Computed values

1. MgRu2Se5 (space group Pca21): r2SCAN+rVV10 density 6.80 g/cm^3, decomposition energy (negative if stable) 100 meV per atom, crystal binding energy relative to isolated atoms 4.27 eV atom⁻¹
2. Sr2Zr2N2S3 (space group C2/m): DFT-r2SCAN density 4.14 g/cm^3, decomposition energy (negative if stable) 171 meV per atom, crystal binding energy relative to isolated atoms 5.74 eV atom⁻¹
3. Th5Pt4Cd (space group P4/m): DFT-r2SCAN density 13.61 g/cm^3, decomposition energy (negative if stable) 27 meV per atom, crystal binding energy relative to isolated atoms 6.40 eV atom⁻¹, DOS at EF 0.81 per eV per atom
4. YTiN2 (space group P4/n): DFT-r2SCAN density 5.49 g/cm^3, decomposition energy (negative if stable) 172 meV per atom, crystal binding energy relative to isolated atoms 6.37 eV atom⁻¹, DOS at EF 0.28 per eV per atom
5. GaCrGeS5 (space group P-1): r2SCAN+rVV10 density 3.55 g/cm^3, decomposition energy (negative if stable) 30 meV per atom, crystal binding energy relative to isolated atoms 3.99 eV atom⁻¹
6. LaTaTcO6 (space group C2/m): DFT-r2SCAN density 6.99 g/cm^3, decomposition energy (negative if stable) 33 meV per atom, crystal binding energy relative to isolated atoms 6.78 eV atom⁻¹
7. VCo3Pd2 (space group Pmmm): DFT-r2SCAN density 9.48 g/cm^3, decomposition energy (negative if stable) 129 meV per atom, crystal binding energy relative to isolated atoms 4.54 eV atom⁻¹, DOS at EF 0.85 per eV per atom
8. Cd2PF (space group I41/amd): r2SCAN+rVV10 density 6.42 g/cm^3, decomposition energy (negative if stable) 84 meV per atom, crystal binding energy relative to isolated atoms 2.71 eV atom⁻¹
9. KYS2 (space group I41/amd): DFT-r2SCAN density 3.16 g/cm^3, decomposition energy (negative if stable) 161 meV per atom, crystal binding energy relative to isolated atoms 4.75 eV atom⁻¹
10. Hf2TeO6 (space group P-1): r2SCAN+rVV10 density 8.59 g/cm^3, decomposition energy (negative if stable) 24 meV per atom, crystal binding energy relative to isolated atoms 6.60 eV atom⁻¹
11. Tl2Sb4S (space group R-3m): r2SCAN+rVV10 density 7.22 g/cm^3, decomposition energy (negative if stable) 17 meV per atom, crystal binding energy relative to isolated atoms 2.87 eV atom⁻¹, DOS at EF 0.06 per eV per atom
12. ZrIrBi (space group F-43m): DFT-r2SCAN density 12.23 g/cm^3, decomposition energy (negative if stable) -140 meV per atom, crystal binding energy relative to isolated atoms 5.82 eV atom⁻¹
13. ScIn3Se6 (space group P3m1): r2SCAN+rVV10 density 5.33 g/cm^3, decomposition energy (negative if stable) 12 meV per atom, crystal binding energy relative to isolated atoms 3.82 eV atom⁻¹
14. PbBr2 (space group Fm-3m): DFT-r2SCAN density 6.09 g/cm^3, decomposition energy (negative if stable) 40 meV per atom, crystal binding energy relative to isolated atoms 2.86 eV atom⁻¹ [experiment: PbBr2 (Pnma): density = 6.66 g/cm³ (given as specific gravity), cohesive energy = 2.4 eV per atom]
15. MgSi3 (space group P21/m): DFT-r2SCAN density 2.21 g/cm^3, decomposition energy (negative if stable) 73 meV per atom, crystal binding energy relative to isolated atoms 3.93 eV atom⁻¹, DOS at EF 0.04 per eV per atom
16. quadruple perovskite CaCu3Fe4O12 (space group Im-3): r2SCAN+U density 5.42 g/cm^3, decomposition energy (negative if stable) 44 meV per atom, DOS at EF 0.20 per eV per atom
17. Nb3C3Sb (space group P4/mmm): DFT-r2SCAN density 7.37 g/cm^3, decomposition energy (negative if stable) 32 meV per atom, crystal binding energy relative to isolated atoms 6.90 eV atom⁻¹, DOS at EF 0.35 per eV per atom
18. SrScO2 (space group P4/mmm): DFT-r2SCAN density 4.00 g/cm^3, decomposition energy (negative if stable) 143 meV per atom, crystal binding energy relative to isolated atoms 5.92 eV atom⁻¹, DOS at EF 0.04 per eV per atom
19. Ca2As2O7 (space group Imma): DFT-r2SCAN density 4.75 g/cm^3, decomposition energy (negative if stable) 115 meV per atom, crystal binding energy relative to isolated atoms 4.87 eV atom⁻¹
20. Tm3B49C7 (space group P1): DFT-r2SCAN density 4.17 g/cm^3, decomposition energy (negative if stable) 2 meV per atom
21. LaNbO3 (space group P-3): DFT-r2SCAN density 6.29 g/cm^3, decomposition energy (negative if stable) 73 meV per atom, crystal binding energy relative to isolated atoms 6.94 eV atom⁻¹, DOS at EF 0.07 per eV per atom
22. Ir4Ge3 (space group P21/m): DFT-r2SCAN density 15.04 g/cm^3, decomposition energy (negative if stable) 36 meV per atom, crystal binding energy relative to isolated atoms 5.98 eV atom⁻¹, DOS at EF 0.61 per eV per atom
23. Sc2ZrSiP2S12 (space group P-1): r2SCAN+rVV10 density 2.73 g/cm^3, decomposition energy (negative if stable) 17 meV per atom, crystal binding energy relative to isolated atoms 4.65 eV atom⁻¹
24. NiTa2O6 (space group R3): r2SCAN+U density 7.94 g/cm^3
25. ZrMoGa3 (space group Cmmm): DFT-r2SCAN density 7.76 g/cm^3, decomposition energy (negative if stable) 133 meV per atom, crystal binding energy relative to isolated atoms 4.29 eV atom⁻¹, DOS at EF 0.39 per eV per atom
26. VCo7 (space group P-6m2): DFT-r2SCAN density 8.87 g/cm^3, decomposition energy (negative if stable) 66 meV per atom, crystal binding energy relative to isolated atoms 4.69 eV atom⁻¹, DOS at EF 0.81 per eV per atom
27. Na2W4O13 (space group P-1): DFT-r2SCAN density 6.80 g/cm^3, decomposition energy (negative if stable) 73 meV per atom, crystal binding energy relative to isolated atoms 5.98 eV atom⁻¹
28. Ba2Ag5O6 (space group P4/mmm): DFT-r2SCAN density 7.21 g/cm^3, crystal binding energy relative to isolated atoms 3.79 eV atom⁻¹, DOS at EF 0.224 per eV per atom
29. Be2SiO4 (space group P21/m): DFT-r2SCAN density 2.83 g/cm^3, crystal binding energy relative to isolated atoms 6.28 eV atom⁻¹ [experiment: Be2SiO4 (phenazite, R-3): density = 3 g/cm³ (298 K)]
30. NaGaCr2O4 (space group R3m): r2SCAN+U density 4.89 g/cm^3, decomposition energy (negative if stable) 45 meV per atom, DOS at EF 0.05 per eV per atom
31. NiMnTe3 (space group P3m1): r2SCAN+rVV10 density 7.18 g/cm^3, decomposition energy (negative if stable) 27 meV per atom, crystal binding energy relative to isolated atoms 3.52 eV atom⁻¹, DOS at EF 0.32 per eV per atom
32. FeAlO3 (space group Pna21): r2SCAN+U density 4.39 g/cm^3, decomposition energy (negative if stable) 21 meV per atom